LDA predicts that Li2MgPb intermetallic in Fm-3m, No. 225 has a density of states within about 0.2 eV of the Fermi level of 0.239 states/eV per atom, a mean Fermi velocity of 8.672 10⁵ m/s, a shear modulus (Hill average) of 21.70 GPa, a Young's modulus (Hill average) of 54.05 GPa, an elastic constant C11 of 45.29 GPa and an elastic constant C12 of 30.38 GPa. PBEsol predicts that Ti2CN in P4/mmm, No. 123 (constrained to the Zr2CN lattice) has a density of states within about 0.2 eV of the Fermi level of 0.427 states/eV per atom, a mean Fermi velocity of 4.776 10⁵ m/s, a Drude plasma energy (mean over directions) of 4.831 eV, a Drude plasma energy (in the basal plane) of 4.722 eV, a Drude plasma energy (along c) of 5.041 eV and a resistivity times mean free path, ρλ (mean over directions) of 10.72 10⁻¹⁶ Ω m². r2SCAN gives L10 TiAl (under an applied pressure of 5 GPa) a density of states within about 0.2 eV of the Fermi level of 0.765 states/eV per atom, a mean Fermi velocity of 4.218 10⁵ m/s, a Drude plasma energy (mean over directions) of 5.131 eV, a Drude plasma energy (in the basal plane) of 5.318 eV, a Drude plasma energy (along c) of 4.736 eV and a resistivity times mean free path, ρλ (mean over directions) of 8.829 10⁻¹⁶ Ω m². r2SCAN gives Zr2VCN2 in P-3m1, No. 164 (remark: doubtful) a density of states within about 0.2 eV of the Fermi level of 0.438 states/eV per atom, a Drude plasma energy (mean over directions) of 4.086 eV, a Drude plasma energy (in the basal plane) of 4.160 eV, a Drude plasma energy (along c) of 3.934 eV, a resistivity times mean free path, ρλ (mean over directions) of 13.98 10⁻¹⁶ Ω m² and a resistivity times mean free path, ρλ (in the basal plane) of 12.03 10⁻¹⁶ Ω m². AM05 predicts that TaMoCO in P3m1 (on the lattice of TaMoCN) has a density of states within about 0.2 eV of the Fermi level of 0.504 states/eV per atom and a mean Fermi velocity of 4.146 10⁵ m/s. optB88-vdW predicts that rock-salt TiC ((001) in-plane biaxial strain of +1.6%, no out-of-plane cell relaxation) has a density of states within about 0.2 eV of the Fermi level of 0.149 states/eV per atom, a Drude plasma energy (mean over directions) of 3.473 eV, a Drude plasma energy (in the basal plane) of 3.499 eV, a Drude plasma energy (along c) of 3.420 eV, a resistivity times mean free path, ρλ (mean over directions) of 25.00 10⁻¹⁶ Ω m² and a resistivity times mean free path, ρλ (in the basal plane) of 24.69 10⁻¹⁶ Ω m². PBEsol gives hcp Sc in P63/mmc, No. 194 a density of states within about 0.2 eV of the Fermi level of 1.940 states/eV per atom, a mean Fermi velocity of 2.365 10⁵ m/s, a Drude plasma energy (mean over directions) of 3.936 eV, a Drude plasma energy (in the basal plane) of 3.218 eV, a Drude plasma energy (along c) of 5.077 eV and a resistivity times mean free path, ρλ (mean over directions) of 8.740 10⁻¹⁶ Ω m². TPSS gives YCu in Pm-3m a density of states within about 0.2 eV of the Fermi level of 0.584 states/eV per atom and a mean Fermi velocity of 5.817 10⁵ m/s.